Simulation summary

When Sr3Zn2P4 [C2/m] is calculated with r²SCAN, the phonon mean-free-path at a normalised accumulated thermal conductivity of 0.5 at 300 K (Peierls–Boltzmann equation, r²SCAN) is 31.5 nm and the 4-phonon to total scattering rate ratio for heat-carrying modes (phonon BTE, r2SCAN, 300 K) is 5.0 %.
We ran r²SCAN on PtVO4 [I41md] and found that its phonon mean-free-path at a normalised accumulated thermal conductivity of 0.5 at 300 K (Peierls–Boltzmann equation, r²SCAN) is 82.2 nm and its 4-phonon to total scattering rate ratio for heat-carrying modes (phonon BTE, r2SCAN, 300 K) is 4.4 %.
When Sn2MoO6 [P42/mnm] is calculated with r²SCAN, the phonon mean-free-path at a normalised accumulated thermal conductivity of 0.5 at 300 K (Peierls–Boltzmann equation, r²SCAN) is 36.5 nm and the 4-phonon to total scattering rate ratio for heat-carrying modes (phonon BTE, r2SCAN, 300 K) is 2.6 %.
When GdBiTe [P4/nmm] is calculated with r²SCAN, the phonon mean-free-path at a normalised accumulated thermal conductivity of 0.5 at 300 K (Peierls–Boltzmann equation, r²SCAN) is 15.3 nm, the 4-phonon to total scattering rate ratio for heat-carrying modes (phonon BTE, r2SCAN, 300 K) is 11.9 % and the bulk-normalised phonon thermal conductivity κph/κph,bulk at grain size d = 50 nm and T = 300 K (r2SCAN) is 72.1 %.
When Au2GeO3 [Cmc21] is calculated with r²SCAN, the phonon mean-free-path at a normalised accumulated thermal conductivity of 0.5 at 300 K (Peierls–Boltzmann equation, r²SCAN) is 19.1 nm and the 4-phonon to total scattering rate ratio for heat-carrying modes (phonon BTE, r2SCAN, 300 K) is 13.5 %.
We ran r²SCAN+rVV10 on ZrSn2Se4 [Pbam] and found that its phonon mean-free-path at a normalised accumulated thermal conductivity of 0.5 at 300 K (Peierls–Boltzmann equation, r²SCAN) is 7.0 nm, its lattice contribution to the thermal conductivity at 300 K (directional average, single isotope per element, r2SCAN + BTE) is 1.24 W m⁻¹ K⁻¹, its 4-phonon to total scattering rate ratio for heat-carrying modes (phonon BTE, r2SCAN, 300 K) is 14.4 %, its highest principal lattice thermal conductivity (LTC) at 300 K from an r2SCAN phonon BTE calculation is 2.76 W m⁻¹ K⁻¹ and its isotope effect P = κ_pure/κ_nat − 1 on the lattice thermal conductivity at 300 K in vdW-corrected r2SCAN is 1.27 %.
When Mn2AlCr3Se8 [R-3m] is calculated with r²SCAN, the phonon mean-free-path at a normalised accumulated thermal conductivity of 0.5 at 300 K (Peierls–Boltzmann equation, r²SCAN) is 102.1 nm and the 4-phonon to total scattering rate ratio for heat-carrying modes (phonon BTE, r2SCAN, 300 K) is 4.7 %.
When Ca2Sc2Sn2O [I4/mmm] is calculated with r²SCAN, the phonon mean-free-path at a normalised accumulated thermal conductivity of 0.5 at 300 K (Peierls–Boltzmann equation, r²SCAN) is 30.2 nm and the 4-phonon to total scattering rate ratio for heat-carrying modes (phonon BTE, r2SCAN, 300 K) is 13.3 %.